{"compound": "trigonal V₂Ru", "space_group": "P-3m1, trigonal", "method": "HSE06 hybrid DFT", "C33 [GPa]": 405.8, "C44 [GPa]": 164.5, "Poisson's ratio (Voigt–Reuss–Hill average)": 0.295, "longitudinal wave speed cL in a polycrystal [km/s]": 7.157, "shear sound speed (polycrystalline) [km/s]": 3.859, "elastic-constant Debye temperature TD [K]": 545.8}